First-principles data

| Formula | Symmetry | Case | Functional | VBM depth below vacuum [eV] |
|---|---|---|---|---|
| SiS | - | isolated sheet | SOGGA | 4.86 |
| TeSe₂ | R3̄m, no. 166 | isolated sheet, thickness of 5 layers | rVV10 | 5.65 |